DFT results

r²SCAN predicts that AgBiPd3 [P21/m] has a mean Bader charge (Pd) of -0.22 e, a mean Bader charge (Ag) of 0.08 e and a mean Bader charge (Bi) of 0.59 e.

r²SCAN predicts that Au2BiMg [P4/mmm] has a mean Bader charge (Mg) of 1.64 e, a mean Bader charge (Au) of -1.00 e and a mean Bader charge (Bi) of 0.36 e.

r²SCAN predicts that Pd5SnY6 [Cmmm] has a mean Bader charge (Y) of 1.64 e, a mean Bader charge (Pd) of -1.67 e and a mean Bader charge (Sn) of -1.47 e.

r2SCAN+U+rVV10 gives Br7Fe2Li2 [Pc] a mean Bader charge (Li) of 0.91 e, a mean Bader charge (Fe) of 1.32 e and a mean Bader charge (Br) of -0.64 e.

r²SCAN gives Rh2SnY2 [C2/c] a mean Bader charge (Y) of 1.65 e, a mean Bader charge (Rh) of -1.43 e and a mean Bader charge (Sn) of -0.43 e.

r2SCAN+rVV10 gives C17H15ClCuN2O2 [P-1] a mean Bader charge (N) of -1.32 e, a mean Bader charge (H) of 0.08 e, a mean Bader charge (Cu) of 1.17 e, a mean Bader charge (C) of 0.20 e, a mean Bader charge (O) of -1.19 e and a mean Bader charge (Cl) of -0.76 e.

r²SCAN gives Al3CuSc3Sn2 [P-62m] a mean Bader charge (Sc) of 1.46 e, a mean Bader charge (Cu) of -2.25 e, a mean Bader charge (Al) of 0.68 e and a mean Bader charge (Sn) of -2.09 e.

r²SCAN gives LiN3·H2O [P63/mcm] a mean Bader charge (Li) of 0.91 e, a mean Bader charge (O) of -1.27 e, a mean Bader charge (N) of -0.29 e and a mean Bader charge (H) of 0.61 e.